Simulation summary

When a complex of the vacancy and a B substitutional in diamond cubic silicon (Fd-3m) (charge 0, spin 1/2, about Cs symmetry, nucleus: Si with 4 Si at 2.35 to 2.36 Å, 3.81 Å from the atom with the most spin, mean of 2 alike) is calculated with PBEsol on HSE06 geometries (remark: the isotropic part lacks core polarization), the isotropic ²⁹Si hyperfine coupling a is -23.5 MHz and the axial ²⁹Si hyperfine coupling b (A∥ = a + 2b) is -3.76 MHz.